Computed values

PBEsol + harmonic transition-state theory on rescaled r2SCAN geometries and vibrations gives Cl hopping between interstitial positions in Ti$_{2}$CN (#141) (kick-out configuration with Cl in place of C at the energy minimum, transport along the fastest axis [001], 1 bar Cl$_{2}$ atmosphere, hypothetical dilute solution with no compound forming) (remark: not checked against measurements; the lowest interstitial has a host atom off its site, which may take a high barrier to reach; in the undisturbed crystal it would dissolve less, bind to vacancies much more strongly and perhaps move faster; the small cell strains the interstitial, raising its energy; the small cell strains the saddle, raising its energy; a lower path may have been missed; reaching this path from the most stable site may cost more) a log10 permeability in atoms/(m·s) at 100 °C of -126.8, a log10 permeability in atoms/(m·s) at 400 °C of -62.6 and a log10 permeability in atoms/(m·s) at 800 °C of -32.8.